HSE06 predicts that La₂YIn₃S₆ (C2/m) ((010) in-plane biaxial strain of +0.75%) has a longest S–neighbour distance in the first coordination sphere of 3.364 Å and a strain component in the direction normal to (010) of -0.487 %.

GW (G₀W₀@HSE06) predicts that SeO2 (P21) has a calculated minimum direct energy gap of 5.585 eV.